1. hexagonal LiYbBi [P6<sub>3</sub>mc]: r2SCAN+rVV10 mean Li Bader volume 3.8 Å³, mean Yb Bader volume 19.6 Å³, mean Bi Bader volume 50.3 Å³